Simulation summary

We ran harmonic transition-state theory on rev-vdW-DF2 on the reaction HCOOH* → HCOO* + H* on Ru(0001) precovered with 0.6 cymene per nm² (1.59 nm² cell, cymene: p-cymene) (remark: this method missed its lab check on clean surfaces' barriers; any barrier to entering the layer is left out) and found that its log10 of the reactive sticking coefficient at 300 °C, neglecting site blocking by the layer is 0.0.
We ran harmonic transition-state theory on r2SCAN+rVV10//rev-vdW-DF2 on the elementary step MoO$_2$I$_2$* → MoO$_2$I* + I* on NH-covered Mo(321) with 12.6 preadsorbed NH per nm² (surface cell area 1.11 nm²) (remark: the same calculation in rev-vdW-DF2 missed its lab check on clean surfaces' barriers; may be too fast, as any rise to the separated fragments isn't counted) and found that its log10 of the reactive sticking coefficient at 300 °C, neglecting site blocking by the layer is 0.0.
When the reaction Ir(C2H4)2(Cp)* → Ir(C2H4)2* + (Cp)* on Ir(111) precovered with 7.4 O per nm² (surface cell area 1.61 nm²) is calculated with harmonic transition-state theory on rev-vdW-DF2 (remark: this method missed its lab check on clean surfaces' barriers; the barrier may be far too high, as the path may not begin at the reactant's lowest pose; any barrier to entering the layer is left out; DFT didn't follow the whole path; may be too fast, as any rise to the separated fragments isn't counted), the log10 of the reactive sticking coefficient at 300 °C, neglecting site blocking by the layer is -7.7.
We ran harmonic transition-state theory on r2SCAN+rVV10//rev-vdW-DF2 on the reaction Rh(C2H4)2(Cp)* → Rh(C2H4)(Cp)* + C2H4* on Rh(111) precovered with 7.6 CO per nm² (surface cell area 1.57 nm²) (remark: the same calculation in rev-vdW-DF2 missed its lab check on clean surfaces' barriers; any barrier to entering the layer is left out; the slab's lower magnetic state isn't used; may be too fast, as any rise to the separated fragments isn't counted) and found that its log10 of the reactive sticking coefficient at 300 °C, neglecting site blocking by the layer is -2.4.